{"formula": "P₄Pt₂Sr₃", "sg": "C2/m", "xc": "r²SCAN", "mean Bader effective charge QB of Sr [e]": 1.43, "mean Bader effective charge QB of Pt [e]": -0.90, "mean Bader effective charge QB of P [e]": -0.62}
{"formula": "C₂Hf₄InSe", "sg": "P-6m2", "xc": "r²SCAN", "mean Bader effective charge QB of Hf [e]": 1.71, "mean Bader effective charge QB of In [e]": -0.94, "mean Bader effective charge QB of C [e]": -2.30, "mean Bader effective charge QB of Se [e]": -1.31}
{"formula": "Ti4V2O9", "sg": "Cc", "xc": "r2SCAN+U", "mean Bader effective charge QB of Ti [e]": 2.18, "mean Bader effective charge QB of V [e]": 1.62, "mean Bader effective charge QB of O [e]": -1.33}
{"formula": "CHfInTi", "sg": "P6₃mc", "xc": "r²SCAN", "mean Bader effective charge QB of Hf [e]": 1.57, "mean Bader effective charge QB of Ti [e]": 1.50, "mean Bader effective charge QB of In [e]": -0.86, "mean Bader effective charge QB of C [e]": -2.21}
{"formula": "Au₄CuSc", "sg": "P4/mmm", "xc": "r²SCAN", "mean Bader effective charge QB of Sc [e]": 1.70, "mean Bader effective charge QB of Cu [e]": 0.41, "mean Bader effective charge QB of Au [e]": -0.53}
{"formula": "Au₂FeNi", "sg": "P4mm", "xc": "r²SCAN", "mean Bader effective charge QB of Fe [e]": 0.65, "mean Bader effective charge QB of Ni [e]": -0.05, "mean Bader effective charge QB of Au [e]": -0.30}
{"formula": "CdO₆OsPb₂", "sg": "P2₁/c", "xc": "r²SCAN", "mean Bader effective charge QB of Pb [e]": 1.47, "mean Bader effective charge QB of Cd [e]": 1.36, "mean Bader effective charge QB of Os [e]": 2.47, "mean Bader effective charge QB of O [e]": -1.13}
{"formula": "HfIn₂Mg", "sg": "P4/mmm", "xc": "r²SCAN", "mean Bader effective charge QB of Mg [e]": 1.50, "mean Bader effective charge QB of Hf [e]": 0.76, "mean Bader effective charge QB of In [e]": -1.13}
{"formula": "ErMn2O5", "sg": "Pbam", "xc": "r2SCAN+U", "mean Bader effective charge QB of Er [e]": 2.25, "mean Bader effective charge QB of Mn [e]": 1.91, "mean Bader effective charge QB of O [e]": -1.21}
{"formula": "AuBr₃Tl", "sg": "Cmc2₁", "xc": "r2SCAN+rVV10", "mean Bader effective charge QB of Tl [e]": 0.73, "mean Bader effective charge QB of Au [e]": 0.39, "mean Bader effective charge QB of Br [e]": -0.37}
{"formula": "AmKNaO₅Ta", "sg": "P4/nmm", "xc": "r²SCAN", "mean Bader effective charge QB of K [e]": 0.85, "mean Bader effective charge QB of Na [e]": 0.87, "mean Bader effective charge QB of Am [e]": 2.11, "mean Bader effective charge QB of Ta [e]": 2.82, "mean Bader effective charge QB of O [e]": -1.33}
{"formula": "Ge3SiTe4", "sg": "Pmn21", "xc": "r2SCAN+rVV10", "mean Bader effective charge QB of Ge [e]": 0.39, "mean Bader effective charge QB of Si [e]": 0.41, "mean Bader effective charge QB of Te [e]": -0.40}
{"formula": "CuNiRh₄", "sg": "P4/mmm", "xc": "r²SCAN", "mean Bader effective charge QB of Ni [e]": 0.18, "mean Bader effective charge QB of Rh [e]": -0.09, "mean Bader effective charge QB of Cu [e]": 0.18}
{"formula": "Au₂K₂Se₄Th", "sg": "C2/m", "xc": "r2SCAN+rVV10", "mean Bader effective charge QB of K [e]": 0.81, "mean Bader effective charge QB of Au [e]": -0.12, "mean Bader effective charge QB of Th [e]": 2.20, "mean Bader effective charge QB of Se [e]": -0.89}
{"formula": "LiPa₃S₈Sc₃", "sg": "R-3m", "xc": "r²SCAN", "mean Bader effective charge QB of Li [e]": 0.90, "mean Bader effective charge QB of Sc [e]": 1.71, "mean Bader effective charge QB of Pa [e]": 1.81, "mean Bader effective charge QB of S [e]": -1.43}
{"formula": "CuPd₇", "sg": "Fm-3m", "xc": "r²SCAN", "mean Bader effective charge QB of Pd [e]": -0.05, "mean Bader effective charge QB of Cu [e]": 0.32}